DFT results

LiCr3O8 (Pnnm)
functional: r2SCAN+U+rVV10
formation energy: -1.90 eV per atom

Sr2Co(BO3)2 (C2/m)
functional: r2SCAN+U
formation energy: -2.78 eV per atom

Pb6As2S11 (P-3)
functional: r2SCAN+rVV10
formation energy: -0.32 eV per atom

TiNiP (Pnma)
functional: r2SCAN+rVV10
formation energy: -1.15 eV per atom

Na3Mg(CO3)(PO4) (P21/m)
functional: PBE0
formation energy: -2.25 eV per atom

ScSeI (P3m1)
functional: r2SCAN+rVV10
formation energy: -1.70 eV per atom

LiTiP2Se6 (C2)
functional: r2SCAN+rVV10
formation energy: -0.68 eV per atom

BeHfF6 (Fm-3m)
functional: r²SCAN
formation energy: -3.75 eV per atom

K3Zn(NO3)Cl4 (Pnma)
functional: r2SCAN+rVV10
formation energy: -1.62 eV per atom

potassium azide (P4/mmm)
functional: GGA-PBEsol
formation energy: -0.19 eV per atom
measured: KN3 (I4/mcm): formation enthalpy -1.4 kJ/mol (298 K)

Sr2Mn2ZnAs2O2 (I4/mmm)
functional: r²SCAN
formation energy: -1.58 eV per atom

ZnNi2O4 (P4122)
functional: r2SCAN+U
formation energy: -1.22 eV per atom